Computed values

reaction Rh(MeCp)(chd)* + H* → Rh(chd)* + MeCpH* on Rh(111) precovered with 10.2 H per nm², 1.57 nm² cell, MeCpH: 1-methylcyclopentadiene, chd: 1,3-cyclohexadiene by r²SCAN+rVV10//rev-vdW-DF2 (remark: the same calculation in rev-vdW-DF2 missed its lab check on clean surfaces' barriers; the path may rise further; the barrier may be too low, as DFT didn't follow the whole path; only an estimate, as no saddle converged; the slab's lower magnetic state isn't used) → ΔE‡ from the separately adsorbed reactants 0.62 eV